{"compound": "ordered Ge₀.₁₂₅Si₀.₈₇₅C", "space_group": "F4̄3m", "method": "r2SCAN+rVV10", "shear modulus μ [GPa]": 197, "Young's modulus E [GPa]": 457}
{"compound": "Bi2In13Se21", "space_group": "P-3", "method": "r2SCAN+rVV10", "elongation ratio of the Wulff shape": 1, "equilibrium crystal shape (ECS) flatness": 2.96, "fractional area of the dominant set of symmetry-equivalent faces on the Wulff polyhedron [%]": 58, "Wulff-shape surface energy Σγ_hkl A_hkl/ΣA_hkl [J/m^2]": 0.31, "formation energy of a 5 nm nanoparticle [eV/atom]": -0.548, "Wulff shape sphericity Ψ": 0.75}